Calculated properties

formula; space group; case; theory; remark; result
SrSeO4; I41/a; -2.25% biaxial strain in the (001) plane; r2SCAN+D4; -; static ε_r 9.2
Mg₂Cd₄TeSSe₄; C2/m; -; PET-MAD-S 1.6 (machine-learned potential); without LO-TO splitting; maximum zone-center phonon frequency (no LO-TO splitting) 230 cm-1